Computed values

NH2/H-terminated Si(100)-(2×1) (one of each per dimer, all NH2 on the same side of the dimer row), band of the rock of NH2 bonded to Si (2 modes per cell) at the reacting site after the step N-H* + HfCl4 → N-HfCl3* + HCl, 1.2 nm² cell / GGA-PBEsol (remark: the product may have lower forms) / harmonic band position averaged over modes with intensities as weights 804 1/cm